Calculated properties

## antiperovskite Fe₃SnN
r2SCAN meta-GGA results
logarithmic volume derivative of the magnetic moment: 1.22
hydrostatic bulk modulus: 144 GPa

## PtOF₂ (space group No. 29)
HSE06 hybrid DFT results
calculated min. direct gap: 2.47 eV
calculated band-gap energy (incl. SOC): 2.24 eV
calculated spin-orbit-corrected direct band-gap energy: 2.41 eV

## Zn₂In₂Bi (space group No. 127)
r2SCAN meta-GGA results
NN Zn–Zn separation: 2.51 angstrom
shortest Zn–Bi distance: 2.99 angstrom
shortest Zn–In distance: 2.99 angstrom

## Ca3LaGa2 (space group Pmc21)
r2SCAN meta-GGA results
La 5d PDOS per atom integrated over occupied states: 2.2
occupied La 5d band center relative to the Fermi level: -1.21 eV
La 4f PDOS per atom integrated over occupied states: 0.1
occupied La 4f band center relative to the Fermi level: -0.64 eV
Ga 4s PDOS per atom integrated over occupied states: 1.5
occupied Ga 4s band center relative to the Fermi level: -5.66 eV

## Y₄Rh₂IrGa (space group No. 123)
r2SCAN meta-GGA results
modulus of rigidity (G): 35.9 GPa
Young's modulus (Y): 96.9 GPa
Poisson's ratio σ: 0.35
mass density: 8.27 g/cm³
hydrostatic bulk modulus: 107 GPa
universal anisotropy factor AU: 0.18

## C₉H₁₀N₄O (space group No. 2)
r2SCAN+rVV10 results
average Bader volume per C atom: 9.5 Å^3
average Bader volume per H atom: 5.2 Å^3
average Bader volume per O atom: 14.5 Å^3
average Bader volume per N atom: 16.7 Å^3

## Cu3Au2Zn8 (space group Cmmm)
r2SCAN meta-GGA results
Drude plasma energy ħΩ_p: 6.82 eV
root mean square (RMS) electron velocity on the Fermi surface: 10.0 ×10⁵ m/s
product of electrical resistivity ρ and carrier mean free path λ: 11.2 ×10⁻¹⁶ Ω m²
minimum plasma frequency: 6.56 eV
ωp,max: 6.98 eV
best-axis ρλ: 10.5 ×10⁻¹⁶ Ω m²

## C₁₃H₆CrO₅ (space group No. 2)
HSE06 hybrid DFT results
calculated energy gap: 1.97 eV